DFT results

DFT-HSE06 run on Mo2In3Sb (Fmm2, orthorhombic) finished: lowest zone-center optical phonon frequency (negative if imaginary) = 91.39 cm⁻¹
DFT-r2SCAN run on ordered EuPd2As0.5P1.5 (Amm2, orthorhombic) finished: lowest zone-center optical phonon frequency (negative if imaginary) = 70.77 cm⁻¹
DFT-PBEsol run on ordered Mg0.6Cd0.4Se (I-4m2, tetragonal) finished: lowest zone-center optical phonon frequency (negative if imaginary) = 37.99 cm⁻¹
DFT-r2SCAN run on ordered PbS0.4Se0.4Te0.2 (R3m, rhombohedral), +2% uniaxial deformation along [0001], cell otherwise fixed (remark: doubtful: the cell may not be fully relaxed) finished: lowest zone-center optical phonon frequency (negative if imaginary) = -26.21 cm⁻¹
DFT-r2SCAN run on TiCr2 (Fd-3m, cubic) finished: lowest zone-center optical phonon frequency (negative if imaginary) = 236.5 cm⁻¹
DFT-PBEsol run on Ga2CS (I-42d, tetragonal), (100) in-plane biaxial strain of -2.4% finished: lowest zone-center optical phonon frequency (negative if imaginary) = 111.1 cm⁻¹, direction-averaged optical dielectric constant = 7.937, zero-frequency electronic refractive index (directional average) = 2.817
DFT-r2SCAN run on In2AlSb3 (Imm2, orthorhombic) finished: lowest zone-center optical phonon frequency (negative if imaginary) = 44.55 cm⁻¹, Tr(κL)/3 at 300 K = 13.63 W m-1 K-1, Tr(κL)/3 at 300 K with zero isotopic mass variance = 13.72 W m-1 K-1
DFT-HSE06 run on Pt2CuAl (Pmmm, orthorhombic) finished: lowest zone-center optical phonon frequency (negative if imaginary) = 89.40 cm⁻¹
DFT-r2SCAN run on AgInTe2 (I-42d), +0.75% uniaxial strain along [110] finished: lowest zone-center optical phonon frequency (negative if imaginary) = 29.09 cm⁻¹
DFT-HSE06 run on MgCa3O4 (P-43m, cubic) finished: lowest zone-center optical phonon frequency (negative if imaginary) = 169.1 cm⁻¹
PET-OMat-S (machine-learned potential) run on ordered Sn0.2Ge0.8 (R3m, rhombohedral), uniaxial strain ∥ [0001]: -1.6% finished: lowest zone-center optical phonon frequency (negative if imaginary) = 33.03 cm⁻¹
rVV10 run on ordered Ga0.625Al0.375Te0.125Se0.875 (P3m1, trigonal) finished: lowest zone-center optical phonon frequency (negative if imaginary) = 12.54 cm⁻¹
PET-OMAD-S (machine-learned potential) run on Au2AgZn (Pm, monoclinic) finished: lowest zone-center optical phonon frequency (negative if imaginary) = 26.41 cm⁻¹
EAM (force field) run on MoSi2-type Zr2Pd (I4/mmm, tetragonal), [110]–[001] shear strain: +3% finished: lowest zone-center optical phonon frequency (negative if imaginary) = 139.7 cm⁻¹
DFT-r2SCAN run on alpha-GeTe finished: lowest zone-center optical phonon frequency (negative if imaginary) = 106.3 cm⁻¹
rVV10 run on cotunnite-type SnCl2 (Pnma, orthorhombic) finished: lowest zone-center optical phonon frequency (negative if imaginary) = 25.51 cm⁻¹